PBEsol ΔSCF on r2SCAN+rVV10 geometries predicts that an I atom (bonded to Ti, and to Hf of the surface; one of 3 alike) of intact adsorbed TiI4 on monoclinic HfO2(-111) hydroxylated to 2.3 bridged and 2.3 terminal OH groups/nm² (surface coverage 0.76 nm⁻²) (remark: not checked against measurements; a bond of the surface opens) has a core-level I 3d5/2 binding-energy shift (relative to I bonded to Ti in gaseous titanium tetraiodide) of -1.59 eV.